First-principles data

ScGa3Al2N6 (space group P-4m2), Zn substituting for Ga (site 1 of 2), 1 in 12 / GGA-PBEsol (remark: doubtful) / total spin moment m_s of the cell 0.331 μ_B / maximum spin magnetic moment on a single atom 0.076 μ_B
GeGa4Se7 (space group Pc), As substituting for Se (site 2 of 7), 1 in 28 / GGA-PBEsol / energy of substitution 1.64 eV
LaScZn2 (space group P4/mmm), (110) surface, 4.9 Å film / r²SCAN / DOS within ~0.2 eV of E_F 1.181 states/eV per atom
molybdenum nitride MoN (space group P31c), substitutional Zr impurity at the Mo site (ZrMo) (site 1 of 2), substitution level 1/16 / GGA-PBEsol / DOS within ~0.4 eV of E_F 0.446 states/eV per atom